First-principles data

| Formula | Space group | Case | Method | Remark | Result |
|---|---|---|---|---|---|
| Al7BiAg16B8Se32 | P-4 | - | HSEsol | - | calculated bandgap 1.83 eV |
| Yb$_6$Nb$_{13}$C$_{18}$ | R-3, #148 | - | r2SCAN meta-GGA | - | mass density 9.00 g/cm³; E$_{hull}$ (compound itself excluded from the hull) -2 meV atom⁻¹; E$_{coh}$ 6.86 eV atom⁻¹; DOS at the Fermi level 0.37 per eV per atom |
| Re3B4 | P63/mmc | - | r2SCAN meta-GGA | - | bulk modulus B$_0$ 353 GPa |
| Tc$_2$CoRu | Cmcm, #63 | V$_\text{Co}^{0}$ center, Co-rich | r2SCAN meta-GGA | - | ΔE$_f$ 2.32 eV |
| Ta$_3$VP$_4$(10-14) | P6$_3$/mmc, #194 | - | r2SCAN meta-GGA | - | electron work function 4.22 eV |
| PrRu4As12 | Im-3 | interstitial H | r2SCAN meta-GGA | 4f moments left out | binding energy of a single interstitial H atom -0.28 eV; change in cell volume induced by one extra hydrogen atom 4.3 Å^3; Δμ$_{tot}$ of the cell upon incorporation of a single H atom 0.00 μB |
| Cd$_2$PI(101) | I-42d, #122 | - | r2SCAN meta-GGA | - | surface energy 0.29 J/m2 |
| Th$_7$UCo$_4$Si$_{10}$ | Amm2, #38 | - | r2SCAN meta-GGA | the magnetic order is undecided | magnetic moment 0.07 μB/atom |
| V$_2$W$_2$O$_{11}$ | Pbam, #55 | - | r2SCAN meta-GGA | - | percentage area of the main crystallographic form in the equilibrium habit 52 %; Wulff shape flatness 1.05; sphericity Ψ of the equilibrium particle shape 0.83 |
| CsIn$_2$GaTh$_3$Te$_3$(001) | Immm, #71 | - | r2SCAN+rVV10 | - | surface energy 0.28 J/m2 |
| Ba$_3$Si$_2$O$_7$ | P2$_1$/c, #14 | - | r2SCAN meta-GGA | - | magnetic moment 0.00 μB/atom |
| Ti$_3$ZnGa$_6$Al$_2$(113) | P4/mmm, #123 | slab: large | BEEF-vdW, on RPBE's structures | - | BEEF-vdW hydrogen adsorption energy E$_{ads}$ -0.03 eV; BEEF-vdW nitrogen adsorption energy E$_{ads}$ -0.64 eV; hydrogen adsorption energy minus nitrogen adsorption energy with the BEEF-vdW functional 0.61 eV |